Calculated properties

Within AM05, a neutral calcium-on-lanthanum antisite in tetragonal LaCaBa [P4/nmm, no. 129] (24-atom supercell) is found to have a density of states within about 0.4 eV of the Fermi level of 1.384 states/eV per atom.
Manganese incorporated on the ruthenium sublattice in rhombohedral AlFeRu2 [R-3m, no. 166] (1/16 substitution) was studied in DFT (LDA), where its density of states within about 0.4 eV of the Fermi level equals 0.916 states/eV per atom, its spin polarisation near the Fermi level equals 1.34 %, its net spin moment of the cell equals 0.481 μB and its largest spin moment on one atom equals 2.551 μB.
Within AM05, palladium incorporated on the platinum sublattice in tetragonal PtBaSi3 [I4mm, no. 107] (1/5 substitution) is found to have a density of states within about 0.4 eV of the Fermi level of 0.330 states/eV per atom.
Within r²SCAN+D3(BJ)-ATM, Ti5Se4 [I4/m] is found to have a density of states within about 0.4 eV of the Fermi level of 0.722 states/eV per atom.
Within hybrid DFT (HSE06), a neutral carbon vacancy in trigonal AlZr3CN [P-3m1, no. 164] (36-atom supercell) is found to have a density of states within about 0.4 eV of the Fermi level of 0.355 states/eV per atom.
monoclinic ordered W0.5Mo1.5C [P2, no. 3] was studied in hybrid DFT (HSE06), where its density of states within about 0.4 eV of the Fermi level equals 0.432 states/eV per atom.
Y8SiBi3Te4 [R-3m] was studied in WC, where its density of states within about 0.4 eV of the Fermi level equals 0.370 states/eV per atom.
The neutral palladium self-interstitial in tetragonal PdPt2Y [P4/mmm, no. 123] (32-atom supercell) was studied in DFT (r2SCAN), where its density of states within about 0.4 eV of the Fermi level equals 0.502 states/eV per atom.